## Ca5SeS4 [C2/m]
DFT (r2SCAN) results
band center of the strongest IR absorption: 223 cm⁻¹
absolute infrared intensity of the most intense band: 1175 km/mol
infrared intensity sum: 4190 km/mol
maximum polar LO phonon wavenumber: 338 cm⁻¹

## orthorhombic Ca<sub>2</sub>ZnSb<sub>2</sub> [Cmc2<sub>1</sub>], free holes
HSE06 + spin-orbit coupling results
absolute Seebeck coefficient S(T = 900 K) at doping level N = 1e+18 cm⁻³: 72 uV/K
absolute Seebeck coefficient S(T = 900 K) at doping level N = 1e+19 cm⁻³: 307 uV/K
absolute Seebeck coefficient S(T = 900 K) at doping level N = 1e+20 cm⁻³: 164 uV/K